| Crystal | Space group | Method | Bulk modulus [GPa] |
|---|---|---|---|
| Cd3Ga2Si2As4S4 | P-4, no. 81 | DFT (r2SCAN) | 46 |
| Fe2Pd6Cu | Fmmm, no. 69 | DFT (r2SCAN) | 176 |
| TlSc2InTe3Se | R3m, no. 160 | DFT (r2SCAN) | 38 |
| Ru4AlSi3 | Im-3m, no. 229 | DFT (r2SCAN) | 271 |
| Y3N2 | R-3m, no. 166 | r2SCAN+rVV10 | 103 |
| Tc2CuIn8 | P4/mmm, no. 123 | DFT (r2SCAN) | 88 |
| ZrTeSe2 | Pnma, no. 62 | r2SCAN+rVV10 | 38 |
| CaYTe2 | P4/mmm, no. 123 | DFT (r2SCAN) | 53 |